Within r2SCAN, monoclinic gallium(III) selenide is found to have a magnetic moment per atom of 0.00 μB per atom. Mg$_{4}$Sc$_{5}$In$_{3}$S$_{16}$ (space group No. 3) was studied in an optimally tuned hybrid (PBE-based, with a spin-orbit correction), where its theoretical energy difference ΔE$_{g}$ between the smallest direct and fundamental band gaps using the optimally tuned (OT) hybrid equals 0.00 eV. Within r2SCAN, bixbyite gallium oxide is found to have a magnetic moment per atom of 0.00 μB per atom. Y$_{2}$Cu$_{2}$In (space group No. 127) was studied in r2SCAN, where its V/N equals 21.1 Å³ per atom. InGa$_{14}$Sb$_{3}$As$_{12}$ (space group No. 82) (carriers: electrons) was studied in HSE06 with spin-orbit coupling where it matters, over all directions, where its electron band mass equals 0.06 m_e. Within HSE06, CaFe2O4-type BaLa$_{2}$O$_{4}$ is found to have a theoretical direct gap E$_{g}$^dir of 4.59 eV. Na$_{2}$NbF$_{6}$ (space group No. 162) was studied in HSE06, where its theoretical VBM–CBM gap equals 2.38 eV. Within r2SCAN, the LiCaLaTeO$_{6}$(010) surface (space group No. 7) is found to have a surface energy per unit area of 1.05 J/m2. Within r2SCANh, La$_{6}$Cu$_{7}$GaO$_{14}$ (space group No. 148) is found to have an enthalpy of formation of -2.33 eV atom⁻¹. TiSi$_{2}$N$_{4}$ (space group No. 194) was studied in r2SCAN, where its V/N equals 10.5 Å³ per atom. the Ag$_{8}$Al$_{7}$MoF$_{32}$(221) surface (space group No. 2) was studied in r2SCAN, where its surface energy per unit area equals 0.52 J/m2. Within r2SCAN, BaY$_{2}$O$_{4}$ (barium yttrium oxide) (space group No. 62) is found to have a K$_{0}$ of 125 GPa.